| formula | symmetry | system | functional | remark | result |
|---|---|---|---|---|---|
| AuCrSe₄ | P2/m | - | r2SCAN+rVV10 | - | largest spin moment on one atom 2.989 μB |
| Co₄P₂Zr(001) | P4₂/mnm | film 3.5 angstroms in thickness | hybrid DFT (HSE06) | - | largest spin moment on one atom 1.871 μB |
| Br₂OSr₂ | Ibam | point defect P_O, 1-in-6 replacement | DFT (r2SCAN) | doubtful: differences from other cells or methods may come from unequal k-meshes, smearings or other settings | largest spin moment on one atom 0.639 μB |
| α-O₄TeV | - | - | r2SCAN+D3(BJ)-ATM | - | largest spin moment on one atom 0.805 μB |
| A-site-ordered perovskite Al₄Mn₃O₁₂Y | - | - | rMGGAC | not the ground state | largest spin moment on one atom 3.833 μB |
| Cl₆Cs₂NaTb | Fm3̄m | - | PBEsol+SOC | doubtful | largest spin moment on one atom 5.720 μB; largest orbital moment on one atom, in size 1.335 μB |
| rhombohedral perovskite AlLaO₃ | - | point defect W_La, 1-in-8 replacement | DFT (PBEsol) | doubtful | largest spin moment on one atom 1.586 μB |
| F₆RbRu | R3̄m | - | SOGGA | - | largest spin moment on one atom 2.067 μB |
| AgCu₃Ni(112̄0) | R3m | film 3.9 angstroms in thickness | DFT (PBEsol) | - | largest spin moment on one atom 0.610 μB |
| wolframite-type MgO₄W | - | point defect Ir_W, 1-in-8 replacement | DFT (r2SCAN) | doubtful: two programs disagree under PBEsol | largest spin moment on one atom 1.191 μB |
| CoPt4Ni4 | I4/mmm | Fe substituting for Ni, 1 in 12 | HSE12 | - | largest spin moment on one atom 3.623 μB |
| Rb2TlFeO4 | I-4 | - | DFT (PBEsol) | not the ground state | largest spin moment on one atom 3.715 μB |
| Br₆Cs₂Np | Fm3̄m | - | DFT (r2SCAN) | - | largest spin moment on one atom 3.306 μB |
| Na2SVO4F3 | P-1 | - | DFT (r2SCAN) | - | largest spin moment on one atom 1.629 μB |
| IrLi₃O₄ | P1̄ | - | MGGAC | - | largest spin moment on one atom 1.154 μB |
| Gd₂S₃(001) | Pnma | film 7.5 angstroms in thickness | TM | - | largest spin moment on one atom 6.770 μB |